HfH3 in P63/mmc was studied in r²SCAN, where its total magnetic moment per atom equals 0.00 μB/atom.
InMg2Li in Fm-3m, no. 225 was studied in r²SCAN, where its total magnetic moment per atom equals 0.00 μB/atom.
Within r2SCAN+rVV10, Tl2PdBr2Cl2 in Cmmm is found to have a total magnetic moment per atom of 0.00 μB/atom.
Within r²SCAN, BeB2N2 in P3m1, no. 156 is found to have a total magnetic moment per atom of 0.00 μB/atom.
Within r²SCAN, Y2MgAl3 in R-3m is found to have a total magnetic moment per atom of 0.00 μB/atom.
Within HSE06+D3, WMoTe4 in P-6m2 is found to have a total magnetic moment per atom of 0.00 μB/atom.
K2ClF6H in P21/c, no. 14 was studied in HSE06, where its total magnetic moment per atom equals 0.00 μB/atom.
Within r2SCAN+D4, NbHfHS4 in P3m1, no. 156 is found to have a total magnetic moment per atom of 0.00 μB/atom.
Within r2SCAN+rVV10, MgGeI4 in P21/m, no. 11 is found to have a total magnetic moment per atom of 0.00 μB/atom.
Within r²SCAN, NaSbBr3F in P-1 is found to have a total magnetic moment per atom of 0.00 μB/atom.
Zr2CoIrBi2 in I-42d was studied in r2SCAN+rVV10, where its total magnetic moment per atom equals 0.00 μB/atom.
CsI3O2 in R-3m, no. 166 was studied in r2SCAN+rVV10, where its total magnetic moment per atom equals 0.00 μB/atom.
Li2O in P63mc, no. 186 was studied in r²SCAN, where its total magnetic moment per atom equals 0.00 μB/atom.
InSeI in P3m1, no. 156 was studied in optB86b-vdW, where its total magnetic moment per atom equals 0.00 μB/atom.
Within r²SCAN, BeSbAs in Pna21, no. 33 is found to have a total magnetic moment per atom of 0.00 μB/atom.
RaC4O4 in I41/a, no. 88 was studied in r²SCAN, where its total magnetic moment per atom equals 0.00 μB/atom.